First-principles data

crystal, system, method, remark, result
clean W(110), "reaction Si2Cl6 → Si(SiCl3)Cl2* + Cl* at a full inhibitor layer of aniline (bound by aniline → C6H6N* + ½ H2; 2.0 per nm²), surface cell area 1.48 nm²", rev-vdW-DF2//r²SCAN+rVV10, "not checked against measurements; from a constrained structure, not a true saddle; other bonds change too", "transition-state energy (relative to the separated reactants) -2.10 eV; activation barrier (from the adsorbed state) 0.07 eV; shift of the transition-state energy by the inhibitor (inhibited less uninhibited surface, each at its best site) -1.53 eV"
amorphous SiO2 with 4.1 OH per nm², "reaction [CH3O3S]* + Hf(NMe2)4 → NMe2* + [CH3O3S]Hf(NMe2)3 (Hf(NMe2)4 = tetrakis(dimethylamido)hafnium) at a full inhibitor layer of methanesulfonic acid (bound by MeSO3H + OH* → CH3SO3* + H2O; 3.4 per nm²), less one molecule per cell,, 1.45 nm² cell", r²SCAN+rVV10, not checked against measurements; a higher saddle may lie on the way; an unconfirmed saddle; one patch of a glass that a learned potential made; the slab has a lower form, transition-state energy (relative to the separated reactants) -0.56 eV; activation barrier (from the adsorbed state) 0.29 eV
amorphous Al2O3 with 7.2 OH per nm², "reaction [C6H5N]H* + HfCl4 → [C6H5N]HfCl3* + HCl at a full inhibitor layer of aniline (bound by aniline + OH* → C6H6N* + H2O; 4.5 per nm²), less one molecule per cell,, 1.11 nm² cell", optB88-vdW//r²SCAN+rVV10, not checked against measurements; one patch of a glass that a learned potential made; the slab has a lower form, transition-state energy (relative to the separated reactants) 0.32 eV; activation barrier (from the adsorbed state) 1.68 eV; reaction energy (from the separated reactants to the adsorbed products) 0.00 eV; reaction energy (from the separated reactants to the separated products) -0.39 eV
clean Ru(0001), "reaction Ru(dmpd)2 → C14H21Ru* + H* (by C-H scission; Ru(dmpd)2 = bis(2,4-dimethylpentadienyl)ruthenium) at a full inhibitor layer of aniline (bound by aniline → C6H6N* + ½ H2; 1.9 per nm²), less one molecule per cell,, surface cell area 1.57 nm²", rev-vdW-DF2//r²SCAN+rVV10, not checked against measurements, "transition-state energy (relative to the separated reactants) -1.98 eV; activation barrier (from the adsorbed state) 0.04 eV; shift of the transition-state energy by the inhibitor (inhibited less uninhibited surface, each at its best site) 0.97 eV; reaction energy (from the separated reactants to the adsorbed products) -2.69 eV"